1. BeAg2SnTe4 [I-42m], +0.75% shear strain between [100] and [001]: HSE06 E(ε) − E(0) 0.124 meV atom⁻¹, τ_shear 0.175 GPa
2. wurtzite BP, +1% [11-20] uniaxial strain: r2SCAN E(ε) − E(0) 1.444 meV atom⁻¹, uniaxial stress σ (positive in tension) 4.107 GPa
3. Bi2O2Te [I4/mmm, tetragonal], +3% strain along [001], no Poisson relaxation: PET-MAD-S 1.6 (machine-learned potential) E(ε) − E(0) 5.507 meV atom⁻¹, uniaxial stress σ (positive in tension) 2.846 GPa
4. BaAgSeF [P4/nmm, tetragonal], +2% [100] uniaxial strain: PBEsol E(ε) − E(0) 1.918 meV atom⁻¹, uniaxial stress σ (positive in tension) 1.430 GPa
5. BaCN2 [R-3m, rhombohedral], under biaxial strain of -0.5% in the (0001) plane: PBEsol E(ε) − E(0) 0.289 meV atom⁻¹, avg. in-plane stress (+ = tension) -0.365 GPa
6. Ca2Hf3O8 [C2/m], +2.25% shear strain between [100] and [010]: MACE-MPA-0 (machine-learned potential) E(ε) − E(0) 0.693 meV atom⁻¹, τ_shear 0.688 GPa
7. NaMnCl3 [R-3], -3% biaxial strain in the (11-20) plane: SevenNet-l3i5 (machine-learned potential) E(ε) − E(0) 6.278 meV atom⁻¹, avg. in-plane stress (+ = tension) -1.445 GPa
8. VAu4 [I4/mmm], -3% biaxial strain in the (001) plane: HSE03 (remark: doubtful) E(ε) − E(0) 12.64 meV atom⁻¹
9. In2Al3N5 [R3m], -1% biaxial strain in the (0001) plane: PBEsol E(ε) − E(0) 2.800 meV atom⁻¹, avg. in-plane stress (+ = tension) -3.675 GPa
10. TaTe4 [P4/mcc, tetragonal], +1.6% strain along [001], no Poisson relaxation: HSE06 E(ε) − E(0) 2.249 meV atom⁻¹, uniaxial stress σ (positive in tension) 1.555 GPa
11. Cs2Sn2Cl5I [Amm2, orthorhombic], under biaxial strain of -2% in the (001) plane: MACE-MPA-0 (machine-learned potential) E(ε) − E(0) 4.188 meV atom⁻¹, avg. in-plane stress (+ = tension) -0.892 GPa
12. Mg2Zn3O5 [I4/mmm, tetragonal], +3% biaxial strain in (001), no Poisson relaxation: PET-OMAD-S+D3(BJ) (machine-learned potential) E(ε) − E(0) 19.75 meV atom⁻¹, avg. in-plane stress (+ = tension) 9.906 GPa
13. La2Rh2Ag [P2/m, monoclinic], under biaxial strain of +2.4% in the (001) plane: PET-MAD-S 1.6 (machine-learned potential) E(ε) − E(0) 10.70 meV atom⁻¹, avg. in-plane stress (+ = tension) 2.925 GPa
14. AlB2N3 [I-4m2, tetragonal], +1% biaxial strain in (001), no Poisson relaxation: SOGGA E(ε) − E(0) 2.992 meV atom⁻¹, avg. in-plane stress (+ = tension) 6.897 GPa
15. GaAlN2 [Pmc21, orthorhombic], under biaxial strain of -1% in the (001) plane: MACE-MPA-0 (machine-learned potential) E(ε) − E(0) 2.952 meV atom⁻¹, avg. in-plane stress (+ = tension) -4.316 GPa
16. Pb2SeTe [R-3m, rhombohedral], under biaxial strain of -3% in the (0001) plane: r2SCAN E(ε) − E(0) 12.91 meV atom⁻¹, avg. in-plane stress (+ = tension) -2.205 GPa